At the r²SCAN level, Nd$_{2}$RhSi$_{3}$ (No. 191) shows a mean phonon frequency (Nd) of 106 cm-1, a mean phonon frequency (Rh) of 140 cm-1 and a mean phonon frequency (Si) of 287 cm-1.
At the r²SCAN+rVV10 level, vacancy-ordered double perovskite Cs$_{2}$SnCl$_{6}$ shows a mean phonon frequency (Cs) of 57 cm-1, a mean phonon frequency (Sn) of 158 cm-1 and a mean phonon frequency (Cl) of 166 cm-1.
At the r²SCAN level, AgZnGaF$_{6}$ (No. 163) shows a mean phonon frequency (Ag) of 81 cm-1, a mean phonon frequency (Zn) of 187 cm-1, a mean phonon frequency (Ga) of 252 cm-1 and a mean phonon frequency (F) of 300 cm-1.
According to r²SCAN, TiCoRuAl (No. 216) has a mean phonon frequency of 254 cm-1, a Debye temperature of the mean phonon frequency of 488 K, a widest phonon gap of 26 cm-1, a zero point energy of 47.3 meV/atom and an isochoric specific heat at 298 K of 0.372 J/(g K).
According to r²SCAN, damiaoite (PtIn$_{2}$) has a mean phonon frequency (Pt) of 97 cm-1 and a mean phonon frequency (In) of 117 cm-1.
At the r²SCAN+rVV10 level, ZnInAsSe (No. 160) shows a mean phonon frequency (Zn) of 133 cm-1, a mean phonon frequency (In) of 129 cm-1, a mean phonon frequency (As) of 183 cm-1 and a mean phonon frequency (Se) of 144 cm-1.
At the r²SCAN+rVV10 level, ZnMnGa$_{4}$Se$_{8}$ (No. 5) shows a mean phonon frequency (Zn) of 143 cm-1, a mean phonon frequency (Mn) of 169 cm-1, a mean phonon frequency (Ga) of 178 cm-1 and a mean phonon frequency (Se) of 153 cm-1.
At the r²SCAN level, Cu$_{2}$Mg(PO$_{4}$)$_{2}$ (No. 1) shows a mean phonon frequency (Cu) of 195 cm-1, a mean phonon frequency (Mg) of 323 cm-1, a mean phonon frequency (P) of 635 cm-1 and a mean phonon frequency (O) of 526 cm-1.